Calculated properties

DFT-r2SCAN gives PdY3 (Cmcm) an average volume of yttrium atoms by Bader partitioning of 25.1 Å3 and an average volume of palladium atoms by Bader partitioning of 37.1 Å3. DFT-r2SCAN predicts that N2OSc3 (Immm) has a R(450 nm) of 8 %, a R(550 nm) of 3 %, a R(633 nm) of 64 % and a R(650 nm) of 69 %.